InGaPSb [#160]; optB88-vdW; bulk modulus 51 GPa
CdHgZn<sub>3</sub>S<sub>5</sub> [#160]; HSEsol; calculated smallest direct gap 1.660 eV
Sb<sub>3</sub>B<sub>5</sub>N<sub>8</sub> [#156], on the lattice of Al3B5N8; r²SCAN+D3(BJ)-ATM+SOC; density of states within about 0.4 eV of the Fermi level 0.090 states/eV per atom
half-Heusler LuPtBi; LAK; volume 25.3 Å³ per atom
PdNi3GeSi3 [Pm]; SevenNet-l3i5 (machine-learned potential); shear modulus (Hill average) 40.74 GPa; Young's modulus (Hill average) 112.4 GPa
Al<sub>3</sub>PAs<sub>2</sub> [#119], +1.2% uniaxial strain along [001]; SCAN; energy relative to the unstrained cell 0.856 meV/atom; uniaxial stress, positive in tension 1.050 GPa
Nb<sub>4</sub>Te<sub>3</sub> [#166]; r²SCAN+rVV10; density 8.446 g/cm³; mean distance to the nearest neighbour 2.793 Å; lattice constant a 3.434 Å; lattice constant c 43.58 Å; mean distance from the Nb site to its first shell of neighbours 2.805 Å
C<sub>3</sub>Sn [#115]; PBE; volume 10.4 Å³ per atom